Calculated properties

α-cristobalite SiO2(101) with 4.9 single silanols per nm², reaction O-Zr(C5H5)(NMe2)(OH)* + H2O → O-Zr(C5H5)(OH)2* + HNMe2 (co-reactant's ligand exchange; following O-H* + ZrCp(NMe2)3 → O-Zr(C5H5)(NMe2)2* + HNMe2 and then O-Zr(C5H5)(NMe2)2* + H2O → O-Zr(C5H5)(NMe2)(OH)* + HNMe2; the grafted Zr is bonded to one O of the surface), 1.63 nm² cell
functional: transition-state theory on RPBE//r2SCAN+rVV10
remark: r2SCAN+rVV10 missed its lab check on barriers; this method's largest rise lies between other states
log10 of the rate of crossing the barrier in s⁻¹ (from the gas at 1 Torr, per free site, 400 °C): 2.5
log10 of the rate constant of crossing the barrier in s⁻¹ (from the adsorbed state, 100 °C): 11.3

Si(110), with one F on each top Si atom, etch step (*Si)(*SiF)SiF2 + H2O(g) → (*Si)SiF2(OH) + *SiHF (H2O breaking the Si-Si chain bond; once the site has reacted with 1 F2), 1.25 nm² cell
functional: transition-state theory on rev-vdW-DF2//r2SCAN+rVV10
remark: r2SCAN+rVV10 missed its lab check on barriers
log10 of the rate of crossing the barrier in s⁻¹ (from the gas at 1 Torr, per free site, 25 °C): -15.7
log10 of the rate of crossing the barrier in s⁻¹ (from the gas at 1 Torr, per free site, 250 °C): -8.2
log10 of the rate of crossing the barrier in s⁻¹ (from the gas at 1 Torr, per free site, 600 °C): -4.1
log10 of the rate constant of crossing the barrier in s⁻¹ (from the adsorbed state, 25 °C): -12.2
log10 of the rate constant of crossing the barrier in s⁻¹ (from the adsorbed state, 250 °C): -2.0
log10 of the rate constant of crossing the barrier in s⁻¹ (from the adsorbed state, 600 °C): 3.4

hydrogen-terminated germanium (111) with one Ge-H bond per top-layer atom, etch step (*Ge)SiH2Cl + H2O(g) → *GeH + SiH2Cl(OH)(g) (H2O breaking the last Si-Ge back bond), cell area 1.25 nm²
functional: transition-state theory on r2SCAN+rVV10
remark: this method missed its lab check on barriers
log10 of the rate of crossing the barrier in s⁻¹ (from the gas at 1 Torr, per free site, 25 °C): -14.9
log10 of the rate of crossing the barrier in s⁻¹ (from the gas at 1 Torr, per free site, 250 °C): -7.9
log10 of the rate of crossing the barrier in s⁻¹ (from the gas at 1 Torr, per free site, 600 °C): -4.1
log10 of the rate constant of crossing the barrier in s⁻¹ (from the adsorbed state, 25 °C): -8.5
log10 of the rate constant of crossing the barrier in s⁻¹ (from the adsorbed state, 250 °C): -0.6